Within WC, the neutral H interstitial (H$_{i}$) in Cu$_{7}$Al (Fm$\bar{3}$m) (32-site supercell) is found to have a mean density of states in a window of roughly ±0.4 eV centred on E$_{F}$ of 0.282 states/eV per atom.
Within HISS, a neutral Pt vacancy (next to 1 P) in Y2Pt6P (C2/m) (36-atom cell) is found to have a mean density of states in a window of roughly ±0.4 eV centred on E$_{F}$ of 0.298 states/eV per atom.
Within r2SCAN meta-GGA, a neutral Ni vacancy (site 1 of 4) in Ni9Al2Ge (P4/mmm) (48-atom cell) is found to have a mean density of states in a window of roughly ±0.4 eV centred on E$_{F}$ of 0.621 states/eV per atom, a spin polarisation of the electronic states near the Fermi level of -42.22 %, a net magnetic moment of the simulation cell (spin only) of 8.252 Bohr magnetons and a largest local spin magnetic moment μ$_{spin}$ of 0.371 Bohr magnetons.
Within DFT-LDA, a neutral single vacancy (VNa) in body-centered cubic sodium (32-site supercell) (remark: doubtful) is found to have a mean density of states in a window of roughly ±0.4 eV centred on E$_{F}$ of 0.529 states/eV per atom.
Within r2SCAN meta-GGA, a substitutional Ge impurity at the Si site (GeSi) in LaZnSi (P6$_{3}$/mmc) (site fraction 1/12) is found to have a mean density of states in a window of roughly ±0.4 eV centred on E$_{F}$ of 0.561 states/eV per atom.
Zr$_{3}$O (P6$_{3}$22) was studied in r²SCAN+rVV10, where its mean density of states in a window of roughly ±0.4 eV centred on E$_{F}$ equals 0.625 states/eV per atom.
Within HSE12s, TaMoS$_{3}$Se (Cm) is found to have a mean density of states in a window of roughly ±0.4 eV centred on E$_{F}$ of 0.370 states/eV per atom.
Neutral S on the Se site (SSe) (site 2 of 3) in TaW$_{3}$S$_{2}$Se$_{6}$ (P$\bar{6}$m2) (48-site supercell) was studied in rVV10, where its mean density of states in a window of roughly ±0.4 eV centred on E$_{F}$ equals 0.190 states/eV per atom.